Calculations on Pr2Cu2O5 (Pbam) with r2SCAN+U yield a mean Bader basin volume (Pr) of 16.2 Å³, a mean Bader basin volume (Cu) of 9.5 Å³ and a mean Bader basin volume (O) of 11.8 Å³.